First-principles data

Task: estimate the DFT (r2SCAN) result for KNO (space group P2$_{1}$/m).
Answer: net magnetization 0.00 μB/atom

Task: estimate the r²SCAN+rVV10 result for SnCsBr$_{2}$Cl (space group P2$_{1}$/c).
Answer: net magnetization 0.00 μB/atom